Calculated properties

Calculations on an O atom (bonded to 1 Ga and 3 Zn; 3.89 Å from the defect) at interstitial H (charge -1; as a hydroxyl; nearest metals Zn at 2.2 Å, Ga at 2.3 Å, Zn at 2.5 Å, Zn at 2.6 Å and Zn at 2.7 Å) in amorphous gallium zinc oxide with an atomic Ga:Zn ratio of 1:5 with HSE06 on r2SCAN geometries (remark: such values missed their lab check; a learned potential made the glass; metals trap two of the electrons, and in HSE06 such forms are almost never as stable as charge +1; includes a lasting rearrangement of the glass) yield a quadrupole coupling C_Q of ¹⁷O of 3.91 MHz. Calculations on an interstitial boron atom in 4H-silicon carbide (P6_3mc) (4H polytype, charge +1, no free-carrier scattering, 1e20 defects/cm³) with PBEsol (partly with r2SCAN force constants) + T-matrix and Boltzmann transport (remark: the same calculation in r2SCAN missed its lab check on dopants that give free carriers; the defect's scattering is probably a little low; from a small supercell, whose images affect the defect strongly) yield a mean phonon-defect scattering rate (2 THz) of 0.074 ns⁻¹, a mean phonon-defect scattering rate (3 THz) of 0.47 ns⁻¹, a mean phonon-defect scattering rate (4 THz) of 2.1 ns⁻¹, a mean phonon-defect scattering rate (6 THz) of 54 ns⁻¹, a mean phonon-defect scattering rate (8 THz) of 100 ns⁻¹ and a mean phonon-defect scattering rate (12 THz) of 100 ns⁻¹.